Computed values

According to HSE06 hybrid DFT, the W 4f7/2 core level of WO3 (space group Pm-3m) has a binding energy below the valence band edge of 32.79 eV.

At the r2SCAN meta-GGA level, the As 3d core level of Bi4As2Se3 (space group P-3m1) (reference: arsenic, in space group 166) shows a binding energy below the valence band edge of 39.95 eV, a binding energy shift ΔEB of -1.75 eV, an initial-state BE shift of -1.57 eV and a screening contribution to the core-level shift of -0.19 eV.